Within DFT (r2SCAN), an O atom (bonded to 1 Ga and 2 Zn; 3.16 Å from the defect) at interstitial H (charge +1; as a hydroxyl; nearest metals Ga at 2.4 Å, Zn at 2.6 Å, Ga at 2.6 Å, Ga at 3.1 Å and Zn at 3.1 Å) in am-InGaZnO$_{4}$ (remark: such values missed their lab check; a learned potential made the glass) is found to have a C_Q(¹⁷O) of 4.65 MHz and an electric field gradient asymmetry parameter of 0.08.